Calculated properties

Within HSE06, a Si dangling bond (backed by three C) with B in place of the Si near the interface of nitrided SiO2 on the polar faces of 4H-SiC (0.7 Å into the 4H-SiC from interface 1, the Si face, (0001), of 4H-SiC against nitrided SiO2) (remark: one site in one model; one charge is only metastable; this method missed its lab check) is found to have a position of the 0/-1 charge transition level relative to the valence-band maximum of 4H-SiC of 3.25 eV and a position of the -1/-2 charge transition level relative to the valence-band maximum of 4H-SiC of 3.83 eV.

Within HSE06-D3(BJ)//r²SCAN+rVV10 with a CCSD(T) cluster correction, the reaction O-SiH2(NHtBu)* + N2O → O-SiH(NHtBu)(OH)* + N2 (oxidant's insertion; following O-H* + SiH2(NHtBu)2 → O-SiH2(NHtBu)* + tBuNH2; the grafted Si is bonded to one O of the surface) on α-cristobalite SiO2(101) at a hydroxyl coverage of 4.9 nm⁻² (one OH per silanol Si) (1.63 nm² cell) (remark: not checked against measurements; a lower path may exist) is found to have an activation energy from the adsorbed state of 2.17 eV, a transition-state energy relative to the separated reactants of 1.88 eV, a reverse activation barrier Ea,r with respect to the adsorbed products of 6.83 eV and an effective barrier with desorption included (largest climb from any state to a later one along the reaction path) of 2.17 eV.